Simulation summary

We ran r2SCAN on As1 K2 Mg2 Sb1 (space group P4mm) and found that its elastic tensor component C44 is 12.89 GPa, its VRH Poisson's ratio is 0.229, its longitudinal acoustic velocity (polycrystalline average) is 4.089 km s⁻¹, its isotropic aggregate V_S is 2.424 km s⁻¹ and its Debye temperature Θ_D from the average sound velocity is 259.2 K.

We ran r2SCAN on a neutral Pb vacancy (site 4 of 4) in Pb4Sn2Se3Te3 (space group P1) (24-atom cell, from the pure elements) and found that its formation energy E_f is 1.53 eV.

When the Cd1 Hg2 S4 Zn1(100) surface (space group I-42m) (5.7 Å film) is calculated with PBEsol, the surface formation energy is 0.75 J/m^2.

When P(O) (5-fold site) in orthorhombic calcium titanate (1 in 24) is calculated with r2SCAN+rVV10, the net spin magnetisation per cell is 1 Bohr magnetons and the largest on-site spin moment is 0.425 Bohr magnetons.

We ran PET-OMAD-S (machine-learned potential) on Ga(In) in In1 S1 Se1 (space group P21/c) (1 in 8) and found that its energy of substitution is -0.06 eV.

We ran HSE06 on the Ru3 W1(100) surface (space group I4/mmm) (5.7 Å film) (remark: doubtful: it includes the strain energy of another functional's geometry) and found that its surface formation energy is 3.53 J/m^2.

We ran r2SCAN+rVV10 on Mg(Zn) in chalcopyrite zinc tin arsenide (1 in 8) and found that its energy of substitution is -0.52 eV.

We ran PBEsol on Te(P) (site 3 of 8) in ordered In0.125Ga0.875P (space group R3m) (1 in 24) and found that its energy of substitution is 1.41 eV.

We ran PBEsol on the Ag4 Al1(101) surface (space group I4/m) (10.2 Å film) and found that its electron work function is 4.30 eV.

We ran r2SCAN+SOC on the (110) surface of YScPt2 (space group Fm-3m) (4.8 Å film) and found that its electron work function is 3.13 eV.

Experimentally, BaTiO3 (tetragonal perovskite) has a band gap of 3.2 eV (approximate value). We ran LC-ωPBE on BaTiO3 (space group Amm2) and found that its theoretical maximum gap around the Fermi energy is 9.351 eV and its theoretical E_LUMO − E_HOMO is 9.351 eV.

We ran HSE06 on the Br4 Ca1 K2(100) surface (space group C2/m) (18.3 Å film) and found that its average nearest-neighbor distance is 3.023 Å, its height difference between the highest and lowest nuclei in the film is 16.40 Å and its shortest nearest-neighbor distance is 2.860 Å.